Simulation summary

zinc blende boron arsenide, (C_{As} + H_{i}) complex, charge -1, C3v symmetry, local vibrational mode: the 5th highest of 7 found about its light atoms, in a phonon gap by r²SCAN (remark: its lab check passed, but had no case like this; further local modes may be missing) → harmonic vibrational wavenumber 545 cm⁻¹, harmonic wavenumber with deuterium substituted for the hydrogen atom of the defect 524 cm⁻¹, harmonic LVM frequency (defect carbon as ¹³C instead of ¹²C) 543 cm⁻¹, harmonic wavenumber ω for ¹⁰B labeling of a single ¹¹B site located 1.21 Å from the defect H atom 562 cm⁻¹
cubic copper [Fm-3m, #225], interstitial C paired with Co substituting for Cu, supercell size: 108 sites by RPBE on rescaled r2SCAN geometries (remark: not checked against measurements; the functionals find different magnetic states; only an order of magnitude, with no vibrational entropy) → log₁₀ Keq for the pairing reaction X + Y ⇌ XY at 100 °C (dilute limit, concentrations normalized per host atom) 12.7, log₁₀ Keq for the pairing reaction X + Y ⇌ XY at 400 °C (dilute limit, concentrations normalized per host atom) 7.4
amorphous Al2O3 on an amorphous InGaZnO4 substrate, added N atom (bonded to 2 O at 1.23 Å and 1 In at 2.29 Å; 1.8 Å into the amorphous Al2O3 from the interface) at an O vacancy with added N (charge +5; 1.8 Å into the amorphous Al2O3 from the interface) in a stack by HSE06 (remark: one small model of the interface; includes a wider rearrangement of the stack; an unsure alignment; atoms move off their sites) → IAO partial charge on N in the ground state 0.37 e
cubic tungsten [Im-3m, #229], W-site Rh impurity at the mixed dislocation (b = 1/2⟨111⟩, character angle 71°), b = 1/2⟨111⟩, line direction ⟨111⟩, slip plane (110), defect spacing of 8.2 Å along the line by r2SCAN on PBEsol geometries (remark: this method missed its lab check) → binding energy to the dislocation (positive = attractive) 1.30 eV
bare AlN(10-10), ordered monolayer of the alcohol C4H10O (R-OH → RO* + H*, R = butyl, H* on a surface anion) by optB88-vdW on rev-vdW-DF2 geometries (remark: not checked against measurements; a small difference, which magnifies errors) → ΔE_rxn per additional molecule for a coverage change from 2.59 to 3.24 nm⁻² (exothermic if negative) -4.4 eV, ΔE_rxn per additional molecule for a coverage change from 3.24 to 4.32 nm⁻² (exothermic if negative) -3.0 eV
the reaction C2H5* → CH3CH* + H* on Al-terminated Ni2Al3(10-11) by RPBE//rev-vdW-DF2 (remark: not checked against measurements) → reaction energy E_rxn, non-interacting separate adsorbates 0.02 eV
amorphous In-Ga-Zn-O (In:Ga:Zn = 1:1:4), O atom (neighbours Ga at 1.91 Å (which has 4 O), Ga at 1.98 Å (4 O), Zn at 2.03 Å (4 O), In at 2.29 Å (5 O); 3.05 Å from the defect) at an O vacancy (charge +2; the missing O was bonded to 2 In and 2 Zn; nearest metals Zn at 2.2 Å, Zn at 2.2 Å, Ga at 2.7 Å, In at 2.8 Å and In at 2.9 Å) by r2SCAN with half a core hole (remark: such values missed their lab check; a learned potential made the glass) → O K-edge onset energy relative to that of the same atom in the defect-free cell 0.63 eV, ΔE_centroid (O K-edge XAS, relative to the same atom without the defect) 0.30 eV
bare iridium (111) substrate, band of the antisymmetric C-H stretch of CH3 bonded to Si (4 modes per cell) at the reacting site after the step SiMe3* → SiMe2* + Me* (earlier: SiMe3(NMe2) dissociates at its bond to NMe2), cell area 1.0 nm² by r2SCAN+rVV10 (remark: not checked against measurements; the product may have lower forms) → infrared intensity I⊥ (per cell, field perpendicular to the surface plane) 12 km/mol
tetragonal ditungsten nitride [I4_1/amd, #141], Co_{N} by PBEsol on r2SCAN geometries (remark: not checked against measurements; the host's order may not be its lowest) → solution energy of Co relative to bulk Co and N2 4.08 eV
diamond-cubic Ge [Fd-3m], Ga on Ge's site next to N on Ge's site, at the measured lattice, charge -1, spin 1/2, about C3v symmetry, nucleus: Ge with 1 N at 2.08 Å and 3 Ge at 2.50 Å, with the most spin, mean of 3 alike by HSE06 (remark: the cell is far too small for this state; sensitive to the k-mesh) → net unpaired spin inside the atomic Voronoi polyhedron 0.078 electrons, s contribution to the site's PAW-sphere spin magnetisation 0.018 electrons, p-projected spin magnetization within the atom's PAW sphere 0.023 electrons, atomic d spin population ρd (PAW sphere) 0.002 electrons
gas-phase protolysis Ir(acac)(CO)2 + CH3CH(CH3)OH → Ir(CH3CH(CH3)O)(CO)2 + Hacac, Hacac: acetylacetone (enol), acac: acetylacetonate by r2SCAN-D4//ωB97X-D3(BJ) (remark: the same calculation in ωB97M-V missed its lab check on transition metals' reaction enthalpies) → enthalpy change from reactants to products at 298 K 126.2 kJ/mol
2H-MoTe2 (space group P63/mmc) with Ta replacing 4.17% of the Mo atoms (5.4×10²⁰ cm⁻³), periodically doped bulk layered solid, neutral dopants, cell held at the pristine r2SCAN+rVV10 size and shape, no spin-orbit interaction by LAK on r2SCAN+rVV10 geometries (remark: not checked against measurements) → number of delocalised holes introduced per dopant 1
hydroxylated α-Al2O3(0001), with 15.3 bridging OH per nm², reaction O-H* + O-Al(NMe2)2* → (O)2Al(NMe2)* + HNMe2 (later ligand exchange; following O-H* + Al(NMe2)3 → O-Al(NMe2)2* + HNMe2; the grafted Al is bonded to one O and one OH of the surface), 1.37 nm² cell by r2SCAN+rVV10 → E_HOMO − E_vac of the slab before the reaction step -4.50 eV, lowest unoccupied energy level of the starting slab with respect to vacuum -0.79 eV, transition-state shift in the cell's outward dipole with respect to the surface before the reaction step 0.26 e Å
clean InN(10-10), reaction N2H4(g) → NH2* + NH2* (dissociative adsorption; NH2 goes to the N atom and NH2 to the In atom) at two bonded surface atoms (bare In and bare N), 1.61 nm² cell by transition-state theory on rev-vdW-DF2//r2SCAN+rVV10 (remark: r2SCAN+rVV10 missed its lab check on barriers; a higher saddle may lie on the way) → decadic logarithm of the rate per available site in 1/s, from the gas phase over the barrier, at 1 Torr and 550 °C -4.4, decadic logarithm of the rate per available site in 1/s, from the gas phase over the barrier, at 1 Torr and 700 °C -3.0, log₁₀ of the first-order rate constant for reaction from the adsorbed state, in s⁻¹, at 400 °C -6.9, log₁₀ of the first-order rate constant for reaction from the adsorbed state, in s⁻¹, at 550 °C -2.6, log₁₀ of the first-order rate constant for reaction from the adsorbed state, in s⁻¹, at 700 °C 0.4
monoclinic ZrO2 (P21/c) alloyed with Y and V at 6.25% and 6.25% of the metal sites, respectively, zero stress, one Zr28Y2V2O64 special quasirandom structure (SQS) by r²SCAN (remark: not checked against measurements) → tr(ε∞)/3 4.97
amorphous In-Ga-Zn-O (In:Ga:Zn = 1:3:6), O atom (bonded to 1 Ga and 3 Zn; 3.50 Å from the defect) at interstitial H (charge +1; as a hydroxyl; nearest metals Zn at 2.5 Å, Ga at 2.7 Å, In at 2.8 Å, Zn at 3.0 Å and Zn at 3.1 Å) by r²SCAN (remark: not checked against measurements; a learned potential made the glass; without the cell's charged background, about 0.2 eV higher per unit of positive charge; with the core hole its sign may differ) → O 1s BE shift (initial state only) vs. mean O BE of the defect-free film -0.02 eV, initial-state chemical shift of the O 1s XPS binding energy from the same atom's defect-free value 0.05 eV